First-principles data

Task: estimate the HSE06 result for MnGeN$_{2}$ [P6$_{3}$/mmc].
Answer: bulk modulus B$_{0}$ 199 GPa